Calculated properties

We ran transition-state theory on optB88-vdW//r²SCAN+rVV10 (no better than guessing on published processes) on the initial uptake of bis(tert-butylimido)bis(dimethylamido)molybdenum after the inhibitor (dimethylamino)trimethylsilane (100 Pa; a layer with a one-molecule gap in each cell wherever it stays) on bare TiN(100) versus amorphous Al2O3 with 7.2 OH per nm² (precursor at 10 Pa) (remark: r2SCAN+rVV10 missed its lab check on sticking probabilities; first steps on ideal surfaces, not a film's selectivity; one patch of a glass that a learned potential made; the limits are for a further step that takes 1 s or no time; the slab has a lower form; this approach missed its lab check on selectivity) and found that its lower bound on log₁₀(r_TiN(100)/r_Al2O3) at 150 °C is 0.0 and its upper bound of the log10 uptake-rate ratio of TiN(100) to Al2O3 at 150 °C is 3.8.